DFT results

## Tl$_2$Co$_3$Br$_8$ [C2/m, monoclinic]
r²SCAN+U+rVV10 results
hole mass (at 12° from [10−1]): 0.97 m_e
hole mass (along b): 2.0 m_e
hole mass (at 32° from the normal to the ab plane): 2.7 m_e

## AgGa4Te7 [Pmn21]
r²SCAN+rVV10 results
hole mass (along a): 0.25 m_e
hole mass (along c): 8.2 m_e
hole mass (along b): 42 m_e

## Rb3Mg2H7 [I4/mmm]
DFT-r2SCAN results
hole mass (in the ab plane): 0.96 m_e

## Ba$_6$Bi$_2$SbN [P2$_1$/c, monoclinic]
r²SCAN+rVV10 results
hole mass (normal to the ab plane): 0.87 m_e
hole mass (along b): 1.7 m_e
hole mass (along a): 2.0 m_e

## Zn$_3$BeTe$_4$ [I$\bar{4}$2m, tetragonal]
r²SCAN+rVV10 results
hole mass (in the ab plane): 0.48 m_e
hole mass (along c): 0.47 m_e

## C12H8F2N2 [P21/c]
r²SCAN+rVV10 results
hole mass (along b): 1.6 m_e
hole mass (at 5° from [10−1]): 6.4 m_e
hole mass (at 11° from [101]): 26 m_e

## CuHgPu$_2$O$_8$ [Pm, monoclinic]
DFT-r2SCAN results
hole mass (along b): 3.0 m_e
hole mass (along a): 18 m_e

## Ca6Sb3As [P21/c]
r²SCAN+rVV10 results
hole mass (at 17° from c): 0.52 m_e
hole mass (along b): 1.3 m_e
hole mass (at 17° from the normal to the bc plane): 2.7 m_e

## RbAuCl4 [C2/c]
r²SCAN+rVV10 results
hole mass (along b): 2.8 m_e
hole mass (at 2° from the normal to the bc plane): 6.4 m_e
hole mass (at 2° from c): 7.9 m_e

## CsSbPoO$_6$ [Imma, orthorhombic]
DFT-r2SCAN results
hole mass (along a): 1.8 m_e
hole mass (along c): 3.5 m_e
hole mass (along b): 6.1 m_e

## K2VO2F3 [Pnma]
DFT-r2SCAN results
hole mass (along b): 1.8 m_e
hole mass (along a): 34 m_e

## FrTlCl$_2$ [R$\bar{3}$m, rhombohedral]
r²SCAN+rVV10 results
hole mass (in the ab plane): 1.8 m_e
hole mass (along c): 2.1 m_e

## Li$_2$TiS$_3$ [C2/m, monoclinic]
DFT-r2SCAN results
hole mass (along a): 0.42 m_e
hole mass (along b): 0.47 m_e
hole mass (normal to the ab plane): 3.8 m_e

## HgSnTeO$_6$ [P$\bar{3}$1c, trigonal]
DFT-r2SCAN results
hole mass (in the ab plane): 1.6 m_e
hole mass (along c): 1.1 m_e

## MnSe [R$\bar{3}$m, rhombohedral]
DFT-r2SCAN results
hole mass (in the ab plane): 0.43 m_e
hole mass (along c): 0.67 m_e

## Cs2KNpCl6 [R-3m]
r²SCAN+rVV10 results
hole mass (along c): 29 m_e

## Y2Cu2O5 [Pna21]
DFT-r2SCAN results
hole mass (along a): 11 m_e
hole mass (along c): 11 m_e
hole mass (along b): 17 m_e

## PbMnCl$_6$ [C2/c, monoclinic]
r²SCAN+U+rVV10 results
hole mass (at 10° from [101]): 2.4 m_e
hole mass (along b): 5.6 m_e
hole mass (at 15° from [10−1]): 6.0 m_e

## Tl$_2$CmP$_2$S$_7$ [C2/m, monoclinic]
r²SCAN+rVV10 results
hole mass (along b): 0.49 m_e
hole mass (at 5° from the normal to the bc plane): 4.5 m_e
hole mass (at 5° from c): 7.1 m_e

## TlIn5S8 [Cm]
DFT-r2SCAN results
hole mass (at 13° from c): 0.95 m_e
hole mass (along b): 1.9 m_e
hole mass (at 13° from the normal to the bc plane): 5.4 m_e

## KPaOS$_2$ [P4/mmm, tetragonal]
DFT-r2SCAN results
hole mass (in the ab plane): 0.43 m_e
hole mass (along c): 6.2 m_e

## Sc$_2$PaIO$_8$ [Cmmm, orthorhombic]
DFT-r2SCAN results
hole mass (along a): 0.38 m_e
hole mass (along c): 2.4 m_e
hole mass (along b): 44 m_e

## Mg$_2$Ge$_2$As$_3$P [C2, monoclinic]
DFT-r2SCAN results
hole mass (at 14° from the normal to the bc plane): 0.26 m_e
hole mass (at 14° from c): 0.56 m_e
hole mass (along b): 0.56 m_e

## Tl$_2$CdSnSe$_4$ [I$\bar{4}$2m, tetragonal]
r²SCAN+rVV10 results
hole mass (in the ab plane): 0.37 m_e
hole mass (along c): 1.6 m_e

## Zn$_2$Sn$_2$As$_3$P [C2, monoclinic]
r²SCAN+rVV10 results
hole mass (at 19° from a): 0.23 m_e
hole mass (along b): 0.36 m_e
hole mass (at 19° from the normal to the ab plane): 0.80 m_e

## C$_{10}$H$_8$N$_2$ [P2$_1$/c, monoclinic]
r²SCAN+rVV10 results
hole mass (at 3° from a): 1.9 m_e
hole mass (at 3° from the normal to the ab plane): 12 m_e
hole mass (along b): 19 m_e

## KLu(CO3)2 [C2/c]
DFT-r2SCAN results
hole mass (at 8° from [101]): 2.3 m_e
hole mass (along b): 2.4 m_e
hole mass (at 4° from [10−1]): 30 m_e

## Sr$_2$TbPaS$_6$ [P2$_1$/c, monoclinic]
r²SCAN+rVV10 results
hole mass (at 4° from the normal to the ab plane): 1.1 m_e
hole mass (along b): 5.8 m_e
hole mass (at 4° from a): 6.6 m_e

## Ba$_2$Gd(BO$_3$)$_2$Cl [P2$_1$/m, monoclinic]
DFT-r2SCAN results
hole mass (along b): 2.4 m_e
hole mass (at 15° from [10−1]): 3.1 m_e
hole mass (at 16° from [101]): 21 m_e

## Cs$_2$HBr [R3m, rhombohedral]
r²SCAN+rVV10 results
hole mass (in the ab plane): 16 m_e
hole mass (along c): 20 m_e

## Li4CoF6 [Cmcm]
r²SCAN+U results
hole mass (along a): 4.9 m_e

## KYMgCl6 [P-31c]
r²SCAN+rVV10 results
hole mass (in the ab plane): 14 m_e
hole mass (along c): 3.8 m_e